{"compound": "gaseous Zr(iBu)(OMe)3", "method": "PBE0-D3(BJ)", "magnitude of the dipole moment [D]": 1.73, "HOMO level [eV]": -6.43, "calculated frontier orbital energy gap [eV]": 6.11, "zero-point correction [kJ/mol]": 640.8, "standard-state entropy at 298 K [J/(mol K)]": 595, "harmonic vibrational frequency of the most intense IR band [cm⁻¹]": 1209}
{"compound": "C54 TiSi2", "space_group": "Fddd", "system": "N migration by the interstitial mechanism, path: the lowest for long-range travel along one line", "method": "DFT-PBEsol", "remark": "a rival form or path lies close; not checked against measurements", "migration barrier at a hydrostatic volumetric strain of -1.5% [eV]": 0.847, "migration barrier at a hydrostatic volumetric strain of +1.5% [eV]": 0.866, "hopping barrier for (001) biaxial strain of +2% [eV]": 0.760, "migration barrier Em, uniaxially stressed along [100] to -1% strain [eV]": 0.878, "migration barrier Em, uniaxially stressed along [100] to +1% strain [eV]": 0.836}
{"compound": "gas-phase dissociation 1,4-C6H4F2 → C6H4F (SMILES Fc1cc[c]cc1) + F", "system": "parent molecule: 1,4-difluorobenzene", "method": "B2GP-PLYP-D3(BJ)//ωB97X-D3(BJ)", "remark": "not checked against measurements", "dissociation energy at 0 K [eV]": 5.40}
{"compound": "Hf2Ni", "space_group": "I4/mcm", "system": "r2SCAN structure", "method": "PBEsol + Boltzmann transport with a constant relaxation time", "remark": "the same calculation in r2SCAN missed its lab check on Hall coefficients for a constant mean free path; a component's sign depends on the scattering that is assumed", "ordinary low-field Hall coefficient RH for B ∥ a at 295 K (negative for electrons) [×10⁻¹⁰ m³/C]": -0.811, "RH (ordinary, B → 0, B ∥ c, T = 295 K, negative if electron-like) [×10⁻¹⁰ m³/C]": -2.92, "direction-averaged ordinary low-field Hall coefficient RH at 295 K (negative for electrons) [×10⁻¹⁰ m³/C]": -1.51}
{"compound": "pyridine adsorbed on bare Si0.5Ge0.5(100), with buckled dimers (p(2×2))", "system": "0.82 intact molecules per nm²", "method": "RPBE-D3//r²SCAN+rVV10", "remark": "the same calculation in r2SCAN+rVV10 missed its lab check; one random arrangement of the alloy", "E_ads (negative for stable adsorption) [eV]": -1.52}
{"compound": "diamond cubic silicon", "space_group": "Fd-3m, #227", "system": "substitutional Mg impurity (Mg_{Si}), charge +1, spin 3/2, about Td symmetry, nucleus: Si with 4 Si at 2.35 to 2.36 Å, 5.93 Å from the atom with the most spin, mean of 12 alike", "method": "DD-PBE0 on HSE06 geometries", "remark": "the isotropic part lacks core polarization", "isotropic hyperfine constant a(²⁹Si) [MHz]": -3.73, "anisotropic ²⁹Si hyperfine constant b (A∥ = a + 2b) [MHz]": -1.63}
{"compound": "gas-phase dissociative ionization e⁻ + Ir(Me-amd)(CO)2 → Ir(Me-amd)(CO)⁺ + CO + 2 e⁻", "system": "Me-amd: N,N'-dimethylacetamidinato", "method": "r²SCAN-D4//ωB97X-D3(BJ)", "remark": "not checked against measurements", "thermochemical threshold Eth(0 K) [eV]": 9.79}
{"compound": "the gas-phase dissociative ionization e⁻ + Pd(allyl)2 → Pd(allyl) + allyl⁺ + 2 e⁻", "method": "ωB97M-V//ωB97X-D3(BJ)", "remark": "not checked against measurements", "thermochemical threshold Eth(0 K) [eV]": 10.88}
{"compound": "3C-silicon carbide", "system": "substitutional Te on the C site (Te_{C}), charge state +2", "method": "DFT-r2SCAN", "off-center displacement of Te [Å]": 0.00}
{"compound": "Co(cyclo[C(CHCH3)CHCHCHCH]) adsorbed on Si-terminated CoSi2(111)", "method": "rev-vdW-DF2", "remark": "this method missed its lab check", "E_form (ref. Co(s), CH4(g), H2(g)) [eV]": 5.47}
{"compound": "ordered Hf0.5Zr0.5O2", "space_group": "Pc, #7", "system": "substitutional Sb on the Hf site (Sb_{Hf}), polar orthorhombic phase, alternating Hf/Zr (001) layers, charge state +1", "method": "DFT-r2SCAN", "Bader effective charge of an individual Hf atom at a distance of 3.5 Å from the defect center [e]": 2.65, "Bader effective charge of an individual O atom at a distance of 3.5 Å from the defect center [e]": -1.31, "Bader effective charge of an individual Zr atom at a distance of 3.6 Å from the defect center [e]": 2.68, "Bader effective charge of an individual Zr atom at a distance of 3.7 Å from the defect center [e]": 2.68, "Bader effective charge of an individual O atom at a distance of 4.5 Å from the defect center [e]": -1.34}
{"compound": "a-InGaZnO4 obtained at a quenching rate of 3 K ps⁻¹", "system": "Ga atom (neighbours O at 1.87, 1.89 and 1.91 Å; H at 1.56 Å; nearest metal In at 2.91 Å; 1.53 Å from the defect) at an O vacancy holding one H (charge +1; as H on metal; the missing O was bonded to 1 Ga and 2 Zn; nearest metals Ga at 1.5 Å, Zn at 2.0 Å, Zn at 2.6 Å, Ga at 2.9 Å and Ga at 2.9 Å)", "method": "LAK on r²SCAN geometries", "remark": "such values missed their lab check; a learned potential made the glass; includes a lasting rearrangement of the glass; the sign means little, as η is near 1", "quadrupole interaction constant C_Q of the ⁷¹Ga nucleus [MHz]": 21.6, "EFG asymmetry parameter η": 0.90}
{"compound": "amorphous-phase Ga2O3", "system": "Ga atom (neighbours O at 1.86, 1.88, 1.88 and 1.90 Å; nearest metal Ga at 2.89 Å; 4.12 Å from the defect) at an O vacancy holding one H (charge 0; as H on metal; the missing O was bonded to 2 Ga; nearest metals Ga at 1.2 Å, Ga at 2.2 Å, Ga at 3.2 Å, Ga at 3.5 Å and Ga at 3.5 Å)", "method": "HSE06 on r²SCAN geometries", "remark": "a learned potential made the glass; this form is never the stable one in HSE06", "s-like net spin within the atom's PAW radius [electrons]": 0.004, "p-projected spin density integrated over the atomic PAW sphere [electrons]": 0.004, "d-projected spin population within the atomic PAW sphere [electrons]": 0.000}
{"compound": "hydroxylated monoclinic HfO2(-111), with 2.3 terminal OH and 2.3 bridging OH per nm²", "system": "reaction O-H* + ZrCl4 → O-ZrCl3* + HCl (first ligand exchange), 1.31 nm² cell", "method": "rev-vdW-DF2//r²SCAN+rVV10", "remark": "not checked against measurements", "overall reaction energy, from separated reactants to separated products [eV]": -1.41, "reaction energy ΔE, separated reactants → adsorbed products (before desorption) [eV]": -1.95, "energy required to desorb the gaseous product [eV]": 0.54}
{"compound": "copper (Cu)", "space_group": "Fm-3m, #225", "system": "interstitial I atom (I_{i}), I kicks out one Cu and occupies its site, I2 partial pressure of 1 bar, neglecting compound formation", "method": "r²SCAN+rVV10 on rescaled r²SCAN geometries", "remark": "not checked against measurements; the small cell strains the interstitial, raising its energy", "log₁₀ solubility of I (I/host atomic ratio) at 100 °C": -89.5, "log₁₀ solubility of I (I/host atomic ratio) at 400 °C": -51.1, "log₁₀ solubility of I (I/host atomic ratio) at 800 °C": -33.3}
{"compound": "NiSi", "space_group": "Pnma", "system": "free-standing 0.5 nm thick (010) film, 3 atomic layers, 300 K, current along [001]", "method": "RPBE on rescaled r²SCAN geometries", "remark": "not checked against measurements", "conductance per unit width in the ballistic limit [G₀/nm]": 4.59, "ballistic conductance per unit cross-sectional area [×10¹⁵ S/m²]": 0.699, "ballistic conductance per area normalized to the bulk value": 1.43, "conductivity relative to bulk at the same constant relaxation time": 1.10}
{"compound": "H interstitial near the amorphous HfO2/amorphous SiO2 interface", "system": "5.5 Å inside a-HfO2 from interface 2, coordinated by 1 O (q = +2) or 3 Hf (q = -1)", "method": "TASK", "remark": "one site in one model; the same calculation in HSE06 missed its lab check", "ε(+1/-1) − E_VBM, a-HfO2 [eV]": 3.44}
{"compound": "hydroxylated α-cristobalite SiO2(101) (single silanols, 4.9 OH/nm²)", "system": "surface O atom (bonded to Si, and to Ga of the adsorbate; accepting an H bond from O; 0.4 Å below the adsorbate-free surface's top heavy atom) beside the adsorbed product of the step O-H* + GaEt3 → O-GaEt2* + C2H6, coverage 0.61 × 10¹⁴ cm⁻²", "method": "r²SCAN on r²SCAN+rVV10 geometries", "remark": "the product may have lower forms", "ground-state Bader charge of O [e]": -1.51, "final-state partial charge on O from Bader analysis, including the charge of the core hole [e]": -0.86}
{"compound": "gas-phase dissociative electron attachment e⁻ + Bi(NMe2)3 → Bi(NMe2)2 + NMe2⁻", "method": "ωB97M-V//ωB97X-D3(BJ)", "remark": "not checked against measurements", "thermochemical threshold Eth(0 K) [eV]": 1.46}
{"compound": "reaction CoCp2* → Co(cyclo[CCHCHCHCH])(Cp)* + H* on Co(0001)", "method": "r²SCAN+rVV10//rev-vdW-DF2", "remark": "this method puts whole depositions too far uphill; its magnetic state may differ from rev-vdW-DF2's", "surface reaction energy ΔE, each adsorbate in its own cell [eV]": -1.80}
{"compound": "a-In-Zn-O (cation ratio In:Zn = 1:2)", "system": "In atom (bonded to 5 O; 3.71 Å from the defect) at an O vacancy holding one H (charge +1; as H on metal; the missing O was bonded to 2 In and 2 Zn; nearest metals Zn at 2.0 Å, Zn at 2.1 Å, In at 2.1 Å, In at 2.4 Å and Zn at 3.4 Å)", "method": "HSE06 on r²SCAN geometries", "remark": "such values missed their lab check, which had only other elements; a learned potential made the glass", "C_Q(¹¹⁵In) [MHz]": 106}
{"compound": "C6H6(ads) on Ru(0001)", "method": "r²SCAN+rVV10//rev-vdW-DF2", "remark": "the same calculation in rev-vdW-DF2 missed its lab check", "adsorption energy (negative values indicate binding) [eV]": -2.83, "ΔE_form (ref. CH4(g) and H2(g)) [eV]": 4.44}
{"compound": "Mo(OH)Cl4 adsorbed on Si-terminated Mo3Si(110)", "method": "r²SCAN+rVV10//rev-vdW-DF2", "remark": "the same calculation in rev-vdW-DF2 missed its lab check", "reaction energy to form it from solid molybdenum and gaseous HCl, H2O and H2 [eV]": -4.72}
{"compound": "non-crystalline In–Ga–Zn oxide with [In]:[Ga]:[Zn] = 3:1:2", "system": "O atom (neighbours Zn at 1.97 Å (which has 4 O), In at 2.10 Å (6 O), In at 2.25 Å (6 O), In at 2.60 Å (6 O)), quenched structure 3, no defects, broadening of 1 eV, energy axis shifted so the ZnO peak matches experiment", "method": "r²SCAN with a full core hole", "remark": "such values missed their lab check; a learned potential made the glass", "E_onset (O K-edge, σ = 0.25 Mb) [eV]": 531.15, "centre of gravity of the oxygen K-edge X-ray absorption spectrum over 528–548 eV [eV]": 538.16, "O K-edge XAS peak position (1st of 2 peaks) [eV]": 533.1, "O K-edge absorption peak energy (2nd of 2 peaks) [eV]": 537.5}
{"compound": "non-crystalline In–Ga–Zn oxide with [In]:[Ga]:[Zn] = 1:1:4", "system": "O atom (bonded to 2 In and 2 Zn; to 2 In and 1 Zn without the defect; 3.46 Å from the defect) at an O vacancy holding one H (charge -1; as H on metal; the missing O was bonded to 1 In, 1 Ga and 2 Zn; nearest metals Zn at 1.6 Å, In at 1.6 Å, Zn at 2.1 Å, Zn at 2.4 Å and Ga at 2.9 Å)", "method": "HSE06 on r²SCAN geometries", "remark": "such values missed their lab check; a learned potential made the glass; it may ionize in a larger cell; metals trap two of the electrons, and in HSE06 such forms are almost never as stable as charge +1; the sign means little, as η is near 1", "¹⁷O NMR quadrupolar coupling parameter C_Q [MHz]": 1.53}
{"compound": "SiICH3 adsorbate on NbSi2(10-12), Si-terminated", "method": "RPBE//rev-vdW-DF2", "remark": "the same calculation in rev-vdW-DF2 missed its lab check; some starts fell apart, so it may be short-lived", "ΔEf [CH4(g)/SiH4(g)/HI(g)/H2(g) reference] [eV]": -0.37}
{"compound": "reaction intermediate of TaI5 + AlCl3 → TaClI4 + AlCl2I (ligand exchange, gas phase)", "system": "2S+1 = 1, both reactant-side and product-side bonds present", "method": "PBE0-D3(BJ)//ωB97X-D3(BJ)", "remark": "not checked against measurements", "298 K enthalpy referenced to the isolated reactants [kJ/mol]": -96.5}
{"compound": "gas-phase dissociative electron attachment e⁻ + Cl2 → Cl⁻ + Cl", "system": "parent molecule: chlorine", "method": "B2GP-PLYP-D3(BJ)//ωB97X-D3(BJ)", "remark": "not checked against measurements", "thermochemical threshold Eth(0 K) [eV]": -1.23}
{"compound": "GaAs", "space_group": "F-43m", "system": "ordered alloy with Be on 1 of 8 Ga sites, neutral Ga7BeAs8 cell of symmetry F-43m, in tension along [111], other stresses relaxed", "method": "DFT-r2SCAN", "d(Be–As) of the most stretched bond at tensile strain ε = 0% [Å]": 2.295, "d(Be–As) of the most stretched bond at tensile strain ε = 1% [Å]": 2.311, "d(Be–As) of the most stretched bond at tensile strain ε = 2.5% [Å]": 2.333, "d(Be–As) of the most stretched bond at tensile strain ε = 5% [Å]": 2.376, "d(Be–As) of the most stretched bond at tensile strain ε = 7.5% [Å]": 2.442, "d(Be–As) of the most stretched bond at tensile strain ε = 10% [Å]": 2.529}
{"compound": "a Ga dangling bond (backed by three N) near the interface of Al2O3 on Al0.25Ga0.75N(0001)", "system": "0.8 Å into the Al0.25Ga0.75N from interface 1, the Ga face, (0001), of Al0.25Ga0.75N against Al2O3", "method": "HISS", "remark": "one site in one model; the same calculation in HSE06 failed its lab check on Si and SiC", "thermodynamic charge transition level ε(+1/0) referenced to the Al0.25Ga0.75N valence band maximum [eV]": 3.48, "thermodynamic charge transition level ε(0/-1) referenced to the Al0.25Ga0.75N valence band maximum [eV]": 3.99}
{"compound": "gaseous Au(NH3)⁺", "system": "cation of: amminegold", "method": "ωB97M-V//ωB97X-D3(BJ)", "ground-state 2S + 1 value": 1}
{"compound": "gas-phase dissociative electron attachment e⁻ + SnCl3(OMe) → SnCl2(OMe) + Cl⁻", "method": "B2GP-PLYP-D3(BJ)//ωB97X-D3(BJ)", "remark": "not checked against measurements", "thermochemical threshold Eth(0 K) [eV]": 0.02}